At the HSE06 level, ordered CdSe0.2S0.8 (space group #4) shows a theoretical band gap E_g of 2.1 eV.